Computed values

Compound, Space group, Case, Functional, Result
PtAl2 (platinum dialuminide), I4/mcm, "(100) face, slab thickness = 15.2 Å", GGA-PBE, work function 4.12 eV
BPS4, I-4, "(100) surface, 5.3 Å film", GGA-PBEsol, surface energy 0.45 J/m²